## rhombohedral Ce2 Zn17 (R-3m)
GGA-PBE results
formation energy per atom: -0.22 eV/atom

## trigonal Mo1 S1 Se1 Ti1 (P3m1), -1.5% uniaxial deformation along [11-20]
GGA-PBEsol results
atomic volume: 15.1 Å³/atom

## Heusler LaAg2In, -1.5% biaxial strain parallel to (110)
r²SCAN results
density of states N(E) averaged over approximately EF ± 0.2 eV: 0.370 states/eV per atom
mean magnitude of the group velocity on the Fermi surface: 6.420 10⁵ m/s
total energy per atom referenced to zero strain: 3.349 meV/atom
mean in-plane stress σ∥ (positive = tensile): -1.560 GPa

## orthorhombic Fe1 Mn1 Ni2 P2 (Pmn21), +2% uniaxial deformation along [100]
GGA-PBEsol results
calculated band gap: 0.00 eV

## perovskite KMgF3 (Pm-3m), +1% biaxial strain in the (001) plane
PET-OMAD-S (machine-learned potential) results
total energy per atom referenced to zero strain: 1.188 meV/atom
mean in-plane stress σ∥ (positive = tensile): 1.461 GPa

## hexagonal In2 N1 P1 (P-6m2)
rVV10 results
lowest zone-center optical phonon frequency (negative if imaginary): -185.6 cm-1

## trigonal Al2 Bi3 In1 (P3m1)
DFT-LDA results
formation energy per atom: 0.16 eV/atom

## Ge1 Se1, free-standing 2D crystal
GGA-PBE results
remark: without LO-TO splitting
highest Γ-point phonon frequency: 230 cm-1

## tetragonal ordered Sn0.2Si0.8C (I-4m2), external pressure of 5 GPa
GGA-PBE results
atomic volume: 11.3 Å³/atom

## cubic Ge1 O4 Ti1 (F-43m)
GGA-PBE results
remark: doubtful
formation energy per atom: -2.27 eV/atom

## Al3Ti2 (R-3m)
GGA-PBE results
elastic constant C44: 66.65 GPa
Poisson's ratio (Hill): 0.261
polycrystalline P-wave velocity: 6.926 km s⁻¹
polycrystalline transverse sound velocity: 3.938 km s⁻¹
ΘD (elastic): 507.5 K

## rock-salt CaSe (Fm-3m)
GGA-PBEsol results
one-third of the trace of the high-frequency dielectric tensor: 5.841
long-wavelength refractive index n∞ averaged over polarisation directions: 2.417
signed birefringence (nε − nω): 0.000
measured: electronic permittivity = 5.04 (rock-salt), refractive index = 2.274 (B1, at 589 nm)

## orthorhombic ordered ZrNCl0.5Br0.5 (Pmm2)
PBE+D3(BJ) results
lowest zone-center optical phonon frequency (negative if imaginary): 55.68 cm-1
one-third of the trace of the high-frequency dielectric tensor: 5.629

## trigonal Al1 As2 Ga2 Sb1 (P3m1)
GGA-PBEsol results
B0: 62 GPa

## Nb6InPb (Pm-3), -1.5% biaxial strain in the (001) plane
GGA-PBEsol results
atomic volume: 18.1 Å³/atom

## hexagonal Mo1 N1 (P63/mmc)
DFT-LDA results
density of states N(E) averaged over approximately EF ± 0.2 eV: 0.372 states/eV per atom

## rutile-type ZnF2
GGA-PBE results
static dielectric constant: 8.6

## L10 PtZn, +2% biaxial strain parallel to (001)
GGA-PBE results
remark: without LO-TO splitting
highest Γ-point phonon frequency: 185 cm-1

## tetragonal F2 Hf1 Te1 (P4/mmm)
WC results
lowest zone-center optical phonon frequency (negative if imaginary): -89.60 cm-1

## triclinic ordered Hf0.25Zr0.75S2 (P1), -1.6% uniaxial deformation along [100]
GGA-PBE results
a-axis lattice constant: 6.075 Å
length of lattice vector b: 6.420 Å
c: 6.413 Å
density: 4.766 g/cm^3
⟨dNN⟩: 2.545 Å
d_min(Zr–first shell): 2.498 Å

## S1 Se5 W3, free-standing 2D crystal
r²SCAN results
calculated band gap: 1.71 eV

## Sr2ZrTiO6 (P4mm)
GGA-PBEsol results
atomic volume: 13.1 Å³/atom

## rhombohedral In2 La1 O6 Sc1 (R32)
GGA-PBEsol results
calculated band gap: 2.78 eV

## tetragonal Hf2 O8 Ti1 V1 (P-42m)
GGA-PBE results
formation energy per atom: -3.08 eV/atom